Compound  Symmetry  Case  Theory  Remark  Birefringence (extraordinary less ordinary index)
Ca₃BSbO₃  #194  -  PBEsol  -  -0.126
Li₂AuCl  #225  -  EV93  -  0.000
NaLi₂As  #225  on the lattice of NaLi2Sb  PBEsol  -  0.000
Sc₂YAlN₄  #156  -  r2SCAN  doubtful: two programs disagree under PBEsol  0.027